Simulation summary

Task: estimate the HSE06 result for rhombohedral Cu₂Ge₂Te₃ (space group R3̄m, no. 166).
Answer: theoretical band gap 0.81 eV

Task: estimate the HSE06 result for tetragonal Ga₂GeSe (space group P4̄m2, no. 115).
Answer: theoretical band gap 0.75 eV